DFT results

Li$_{14}$P$_2$N$_6$O$_3$ (P$\bar{3}$, no. 147), (0001) plane strained biaxially by -1.2% / PET-OMat-S (machine-learned potential) / volume 9 Å³/atom
Ti$_5$Mo$_4$ (P$\bar{3}$m1, no. 164), (10$\bar{1}$0) plane strained biaxially by -2.4% / PET-OMat-S (machine-learned potential) / volume 16 Å³/atom
Ti$_6$MnCo (I4/mmm, no. 139), P = 6 GPa / PBEsol / volume 14 Å³/atom
NpGa$_3$ (P4/mmm, no. 123) / PET-OMat-S (machine-learned potential) (remark: not the ground state) / volume 19 Å³/atom
Cs$_2$Rb$_2$HgSb$_2$ (R$\bar{3}$m, no. 166), (0001) plane strained biaxially by -2% / PBEsol / volume 49 Å³/atom
Ni$_2$CuTi$_5$ (Imm2, no. 44) / HSE06 / volume 14 Å³/atom
Nb$_5$Cr$_2$ (R$\bar{3}$m, no. 166) / r2SCAN / volume 16 Å³/atom
AcLaTl2Te3Se (C2/m), +0.5% biaxial strain in the (001) plane / PET-OMat-S (machine-learned potential) / volume 39 Å³/atom